* AlHCl* → AlH* + Cl* on Ru(0001): r²SCAN+rVV10//rev-vdW-DF2 (remark: the same calculation in rev-vdW-DF2 missed its lab check) transition-state energy relative to the adsorbed reactant 0.67 eV